According to HSE06+SOC, holes in MgCd3O4 (P-43m) has a 300 K Seebeck coefficient when doped to 1e+18 carriers per cubic centimeter of 801 μV K⁻¹, a 300 K Seebeck coefficient when doped to 1e+19 carriers per cubic centimeter of 603 μV K⁻¹, a 300 K Seebeck coefficient when doped to 1e+20 carriers per cubic centimeter of 405 μV K⁻¹ and a 300 K Seebeck coefficient when doped to 1e+21 carriers per cubic centimeter of 211 μV K⁻¹.
According to r2SCAN+SOC, electrons in MgSeO4 (Pnma) has a 300 K Seebeck coefficient when doped to 1e+18 carriers per cubic centimeter of -416 μV K⁻¹, a 300 K Seebeck coefficient when doped to 1e+19 carriers per cubic centimeter of -225 μV K⁻¹ and a 300 K Seebeck coefficient when doped to 1e+20 carriers per cubic centimeter of -76 μV K⁻¹.